Simulation summary

Task: estimate the DFT (PBEsol) result for Y,Ce-codoped polar orthorhombic (Pca2_1) ZrO₂ with Y on 12.5% and Ce on 6.25% of the cation sites and compensating vacancies on 3.12% of the O sites (zero pressure, one Zr₂₆Y₄Ce₂O₆₂ SQS) (remark: the polar phase is strongly distorted).
Answer: direction-averaged clamped-strain static permittivity 30.9, static relative permittivity εr along the long axis a at constant strain 24.4, κ along b (static, fixed strain) 29.9 and static dielectric constant along the polar c axis at fixed strain 38.5

Q: What does DFT (LDA) give for TiO₂ in the rutile structure with Al on 1 of the Ti sites and H on 1 of the interstitial sites in 8 formula units (lowest-energy ordering identified, epitaxial (110) film strained biaxially by +2%, P1, parent rutile axes with a ≤ b, single-domain state at T = 0 K, strain held fixed) (remark: the same calculation in r2SCAN+rVV10 missed its lab check; the cell is polar, so this may be a frozen ferroelectric's response; undoped rutile TiO2 comes out much too soft)?
A: The mean static dielectric constant ε0 is 163, the static out-of-plane permittivity is 81.2, the εs along a is 87.9, the static permittivity in the b direction is 93.7 and the static k value in the c direction is 309.

Q: What does r2SCAN+rVV10 give for Pca2₁ ZrO₂ with 9.38% Pb on cation sites, compensated by vacancies on 4.69% of O sites (zero pressure, one Zr₂₉Pb₃O₆₁ SQS)?
A: The direction-averaged clamped-strain static permittivity is 27.5, the static relative permittivity εr along the long axis a at constant strain is 23.4, the κ along b (static, fixed strain) is 26.4 and the static dielectric constant along the polar c axis at fixed strain is 32.7.

Q: What does DFT (PBEsol) give for Sr-substituted rocksalt MgO (4 Sr_Mg per 16-f.u. cell) (one quasi-random cell, stress-free, space group Cm, pseudocubic axes a ≤ b ≤ c, single domain at 0 K and fixed strain) (remark: the same calculation in r2SCAN+rVV10 missed its lab check; a very soft mode makes the permittivity uncertain along one axis; the cell is polar, so this may be a frozen ferroelectric's response; its symmetry isn't settled; r2SCAN+rVV10 misses the rise in permittivity seen in real (Be,Mg)O films)?
A: The mean static dielectric constant ε0 is 123, the εs along a is 162, the static permittivity in the b direction is 162 and the static k value in the c direction is 43.5.

Task: estimate the DFT (PBEsol) result for P42/nmc-phase HfO₂ whose cation sites are 6.25% Sc and whose O sites are 1.56% vacant, the vacancies compensating the dopant (-1% biaxial strain relative to the polar phase's (111) plane, lowest-energy orientation for this phase, one Hf₃₀Sc₂O₆₃ SQS cell) (remark: the same calculation in r2SCAN+rVV10 missed its lab check; the tetragonal cell is distorted, and is tetragonal only on average).
Answer: direction-averaged clamped-strain static permittivity 33.2, static κ normal to the film at fixed strain, fourfold axis about 55° off the film normal 33.0, smallest eigenvalue of the static εr tensor at zero strain change 20.8, second-largest principal static permittivity at constant strain 36.6 and largest eigenvalue of the static dielectric tensor at fixed strain 42.3

Q: What does DFT (PBEsol) give for tetragonal P42/nmc Hf₀.₅Zr₀.₅O₂ with Al substituting 12.5% of the cation sites and F substituting 6.25% of the anion sites (zero pressure, one Hf₁₄Zr₁₄Al₄O₆₀F₄ SQS) (remark: the same calculation in r2SCAN+rVV10 missed its lab check; the tetragonal cell is distorted, and is tetragonal only on average)?
A: The direction-averaged clamped-strain static permittivity is 35.8, the smallest eigenvalue of the static εr tensor at zero strain change is 19.5, the second-largest principal static permittivity at constant strain is 41.4 and the largest eigenvalue of the static dielectric tensor at fixed strain is 46.4.

Q: What does r2SCAN+rVV10 with PBEsol's Born charges and ε∞ give for TiO₂ in the rutile structure with Ga on 1 of the Ti sites and H on 1 of the interstitial sites in 8 formula units (minimum-energy configuration among those tried, relaxed to σ = 0, SG P1, ideal rutile axes a ≤ b, one domain, 0 K, constant strain) (remark: this method missed its lab check; the cell is polar, so this may be a frozen ferroelectric's response; undoped rutile TiO2 comes out much too soft)?
A: The mean static dielectric constant ε0 is 132, the εs along a is 119, the static permittivity in the b direction is 133 and the static k value in the c direction is 143.

Q: What does r2SCAN+rVV10 give for Sc-substituted m-phase HfO₂ (P21/c) with a Sc cation fraction of 12.5% and a compensating O-vacancy fraction of 3.12% (-2% biaxial strain relative to the polar phase's (001) plane, lowest-energy orientation for this phase, one Hf₂₈Sc₄O₆₂ SQS cell) (remark: not checked against measurements)?
A: The direction-averaged clamped-strain static permittivity is 16.0, the clamped static out-of-plane κ for the long axis along the film normal and the 2-fold axis in the film plane is 14.6, the mean electronic dielectric constant is 4.54, the smallest eigenvalue of the static εr tensor at zero strain change is 14.0, the second-largest principal static permittivity at constant strain is 16.8 and the largest eigenvalue of the static dielectric tensor at fixed strain is 17.2.